At the r2SCAN+rVV10 level, ferroelectric orthorhombic (Pca2_1) Hf₀.₅Zr₀.₅O₂(001) sandwiched between short-circuited Co-terminated CoSi₂(001) electrodes (8 cation planes thick, ordered alloy, fluorite-type CoSi2 strained to fit the film, abrupt single-domain model, polarization counted from cubic fluorite, polarized from bottom to top, with one O vacancy in the outermost layer at the top interface, one per 53 Å², neutral cell, planes counted from the interface that the polarization points away from) (remark: not checked against measurements; the electrode is strained by up to 5.1%) shows an out-of-plane polar cation-anion offset in cation plane 2 of 0.35 Å, an out-of-plane polar cation-anion offset in cation plane 3 of 0.35 Å, an out-of-plane polar cation-anion offset in cation plane 4 of 0.35 Å, an out-of-plane polar cation-anion offset in cation plane 5 of 0.36 Å, an out-of-plane polar cation-anion offset in cation plane 6 of 0.36 Å and an out-of-plane polar cation-anion offset in cation plane 7 of 0.39 Å.
According to r2SCAN+rVV10, (001)-oriented polar orthorhombic ZrO₂ (space group Pca2_1) between short-circuited hafnium-terminated HfN(111) electrodes (8 cation planes thick, rock-salt HfN strained to fit the film, abrupt single-domain model, polarization counted from cubic fluorite, planes counted from the interface that the polarization points away from) (remark: not checked against measurements) has an out-of-plane polar cation-anion offset in cation plane 2 of 0.20 Å, an out-of-plane polar cation-anion offset in cation plane 3 of 0.23 Å, an out-of-plane polar cation-anion offset in cation plane 4 of 0.24 Å, an out-of-plane polar cation-anion offset in cation plane 5 of 0.24 Å, an out-of-plane polar cation-anion offset in cation plane 6 of 0.23 Å and an out-of-plane polar cation-anion offset in cation plane 7 of 0.21 Å.